Calculated properties

At the HSE06 level, CsKNaUCl6 (F-43m) (remark: doubtful: it includes the strain energy of another functional's geometry) shows an energy of mixing from Cs2NaUCl6 and K2NaUCl6 in the Fm-3m structure of 0.910 meV/atom.